First-principles data

At the HISS level, V_C near the nitrided SiO$_2$/4H-SiC interface on the polar faces (1.3 Å into the 4H-SiC from interface 1, the Si face, (0001), of 4H-SiC against nitrided SiO2, at a site bonded to 4 Si, Fermi level at the VBM of 4H-SiC, against graphite) (remark: one site in one model; the defect moves or rebonds away from this site; not checked against measurements) shows a formation energy of the +2 charge state of 0.18 eV and a formation energy of the +1 charge state of 2.14 eV.
According to DD-PBE0 on HSE06 geometries, the (Fe$_\text{Ga}$–Ca$_\text{Ga}$) defect complex in wurtzite GaN (charge 0, spin 2, about Cs symmetry, nucleus: Fe with 4 N at 1.82 to 1.95 Å, part of the defect and with the most spin) (remark: transition-metal guests' couplings missed their lab check; the orbital term is left out, and may be large) has an isotropic ⁵⁷Fe hyperfine coupling constant A$_{iso}$ of -13.3 MHz and an anisotropic ⁵⁷Fe hyperfine coupling constant b (A∥ = a + 2b) of -1.65 MHz.
According to transition-state theory on PBE0-D3(BJ) on r2SCAN+rVV10 geometries, one Ne atom in a-ZrSiO$_4$ (remark: not checked against measurements; a learned potential made the glass; uncertain by an order of magnitude or more; a real film may be far more permeable) has a lg P at 25 °C (permeability P in mol/(m·s·Pa), dilute permeant, median over 5 cells) of -35.2, a lg P at 200 °C (permeability P in mol/(m·s·Pa), dilute permeant, median over 5 cells) of -27.3, a lg P at 400 °C (permeability P in mol/(m·s·Pa), dilute permeant, median over 5 cells) of -23.2 and a lg P at 900 °C (permeability P in mol/(m·s·Pa), dilute permeant, median over 5 cells) of -19.1.
At the DFT-r2SCAN level, an O atom (bonded to 2 Ga and 1 Zn; 2.59 Å from the defect) at interstitial H (charge -1; as H on metal; nearest metals Zn at 1.7 Å, Ga at 1.7 Å, Ga at 2.6 Å, Ga at 2.6 Å and Ga at 3.3 Å) in amorphous Ga-Zn-O with Ga:Zn = 5:1 (remark: such values missed their lab check; a learned potential made the glass; usually not the lowest form at this charge) shows a ¹⁷O quadrupolar coupling constant C_Q of 5.50 MHz and an electric field gradient asymmetry parameter of 0.62.
At the HSE06 at r2SCAN's lattice level, the (La$_\text{Al}$–C$_\text{Al}$) defect complex in α-Al$_2$O$_3$ [R$\bar{3}$c, No. 167] (charge -2, C1 symmetry, local vibrational mode: the highest of 2) (remark: its lab check passed, but had no case like this) shows a harmonic frequency ω of 1101 cm⁻¹.
At the transition-state theory on RPBE with PBEsol's prefactor level, one Pd adatom at the triangular-microfaceted B step of the Pt(111) surface (remark: the same calculation in r2SCAN+rVV10 missed its lab check on barriers; the program warned about an electronic state) shows a hopping rate per path for step descent at 25 °C of 7500 s⁻¹, a hopping rate per path for step descent at 100 °C of 380000 s⁻¹, a hopping rate per path for step descent at 250 °C of 3.3e+07 s⁻¹ and a hopping rate per path for step descent at 400 °C of 4e+08 s⁻¹.
According to PW6B95-D3(BJ)//ωB97X-D3(BJ), gaseous Rh(OH)3F3 (remark: the doublet is spin-contaminated, so the true gap may be twice this) has a doublet energy relative to the quartet state of 8.7 kJ mol⁻¹.
At the r2SCAN+rVV10 level, the reaction Si-H + CH3OH → Si-OCH3 + H2 of one molecule with one Si-H bond in hydrogenated amorphous silicon carbide (a-SiC:H, 42 at.% H, Si$_{40}$C$_{44}$H$_{60}$ cell) (at one 1.49 Å bond picked for a low transition state, with the attacked Si bonded to 1 H and 3 C, and the leaving H to 1 Si) (remark: this method missed its lab check on reaction energies; the glass is a bond-switching model) shows a reaction free energy (25 °C, 1 bar of each gas, by-product in the gas phase) of -0.89 eV, a reaction free energy (400 °C, 1 bar of each gas, by-product in the gas phase) of -0.69 eV and a reaction free energy (900 °C, 1 bar of each gas, by-product in the gas phase) of -0.47 eV.
At the LAK with a full core hole on r2SCAN geometries level, an O atom (neighbours Ga at 1.88 Å (which has 4 O), Ga at 1.92 Å (4 O), Ga at 1.98 Å (4 O); 1.92 Å from the defect) at an O vacancy (charge +2; the missing O was bonded to 2 Ga and 2 Zn; nearest metals Ga at 1.8 Å, Ga at 2.4 Å, Zn at 2.5 Å, Zn at 2.8 Å and Zn at 2.8 Å) in amorphous Ga-Zn-O with Ga:Zn = 1:1 (1 eV broadening, energy scale calibrated to ZnO's measured peak) (remark: such values missed their lab check; a learned potential made the glass; includes a lasting rearrangement of the glass) shows a photon energy at which the O K-edge absorption cross section first reaches 0.25 Mb of 532.49 eV, an O K-edge XAS centroid (528–548 eV) of 538.41 eV, a location of the 1st of 3 maxima in the O K-edge absorption cross-section of 533.6 eV, an O K-edge photoabsorption peak location (no. 2 of 3) of 535.2 eV and an E$_{peak}$ (O K-edge absorption, peak 3 of 3) of 541.1 eV.
According to ωB97X-D3(BJ), the product complex of the gas-phase ligand exchange MoCl5 + Al(C2H5)3 → Mo(C2H5)Cl4 + Al(C2H5)2Cl (doublet) has an entropy relative to the separated reactants at 298 K and 1 bar of -198.8 J/(mol K), a length of the additional Mo-H bond between the two reactants of 2.25 Å, an order of the additional molybdenum-hydrogen bond between the two reacting species from Mayer analysis of 0.15, a length of the additional Cl-Al bond between the two reactants of 2.31 Å, an order of the additional chlorine-aluminum bond between the two reacting species from Mayer analysis of 0.57 and a net Hirshfeld charge on the first reactant moiety of -0.02 e.
At the DFT-r2SCAN level, Re diffusion in bulk hcp Ru (remark: this method missed its lab check) shows an E$_m$ of the Re–vacancy complex on Ru sites of 2.46 eV.
At the B3LYP-D4/C-PCM level, the first intermediate of aqueous H$_2$O$_2$-driven oxidation of the Ge-Si bond of Ge(OH)F$_2$-SiH$_3$, a SiGe cluster model (3 further explicit waters, etchant at 1 mol/L, multistep oxidation; at this point: with the bond broken and nothing in its place) shows a Ge–Si_LG distance (LG: leaving group) of 5.377 Å.
According to r2SCAN on r2SCAN+rVV10 geometries, a surface C atom (bonded to 3 Si, and to Ga of the adsorbate; level with the adsorbate-free surface's top heavy atom) beside reacted GaMe3 (split into C2H6Ga (on C) and CH3 (on Si)) on bare 4H-SiC(11-20) (coverage 0.93 per nm²) (remark: other products may be lower) has a net Bader charge of the carbon atom in the ground state of -2.47 e and a Bader charge on core-ionised C, counting the hole's positive charge of -2.22 e.
At the r2SCAN+rVV10//rev-vdW-DF2 level, the reaction MoCl$_4$* + SiI$_3$* → MoCl$_3$* + SiClI$_3$* on tetragonal MoSi$_2$(110) with a mixed Mo/Si termination (remark: this method puts whole depositions too far uphill) shows a reaction energy with each species adsorbed separately of 0.85 eV.
At the DFT-r2SCAN level, a Zn atom (bonded to 4 O at 1.93 to 2.16 Å) in amorphous Ga-Zn-O with Ga:Zn = 1:5 (defect-free, quenched sample 3) (remark: such values missed their lab check; a learned potential made the glass) shows a nuclear quadrupole coupling constant C_Q of ⁶⁷Zn of 30.0 MHz and an electric field gradient asymmetry parameter of 0.26.
According to DFT-r2SCAN, an O atom (bonded to 1 Ga and 2 Zn at 1.80 to 1.99 Å) in amorphous multicomponent oxide with In, Ga and Zn cations in a mole ratio of 1:3:6 (defect-free, quenched sample 7) (remark: such values missed their lab check; a learned potential made the glass) has a ¹⁷O quadrupolar coupling constant C_Q of 3.61 MHz and an electric field gradient asymmetry parameter of 0.37.